Computed values

Calculations on SrIrIn2(170) surface (Cmcm, #63) with r²SCAN yield a work function Φ of 3.03 eV.

With HSE, we obtain for Li2Ti4O9 (P-3c1) a computed smallest valence-to-conduction band separation at the same k-point of 4.72 eV.

With r²SCAN, we obtain for HfGe(110) surface (Pnma, #62) a surface energy per unit area of 1.46 J/m^2.

With r2SCAN+D4, we obtain for Zr5As2Te4 (R-3m, #166) an enthalpy of formation of -1.16 eV/atom.

Calculations on RhAl31Bi16Sb16 (C2, #5) with HSE yield a computed energy band gap of 0.42 eV.

With r²SCAN, we obtain for Y7Zr8IrN16 (P-1) a largest atomic magnetic moment of 1.34 Bohr magnetons, a Js of 0.00 T, a Fermi-level spin polarization magnitude of 0.00 % and a min(E_non-FM) − EFM of -9.3 meV per magnetic atom.

Calculations on AgCd2AlTe4 (I-42m, #121) with the study of doping limits (r2SCAN, against HSE06's band edges) yield an n-type dopability limit below the conduction-band minimum (CBM) of 0.48 eV, a p-type pinning energy relative to the VBM of 0.34 eV and a lower of the n-type and p-type doping limits of 0.34 eV.

With r²SCAN, we obtain for HoPdIn (P-62m, #189) a modulus of rigidity (G) of 32 GPa and a modulus of elasticity of 86 GPa.